Calculated properties

* Ru(0001) with one fcc-bound H atom per top-layer Ru atom, C atom (in C2H7N, which has no bond to the surface; bonded to 3 H and N; one of 2 alike) of reacted Sn(NMe2)4 (split into C6H18N3Sn (on Ru) and C2H7N (with H from the slab, with no bond to the surface)), surface coverage 0.99 nm⁻²: r²SCAN ΔSCF on r²SCAN+rVV10 geometries (remark: its lab check passed, but had no case like this; other products may be lower; a charge-transfer final state, so the main line may lie higher) C 1s binding energy (referenced to the Fermi level, calibrated to one measured line) 285.37 eV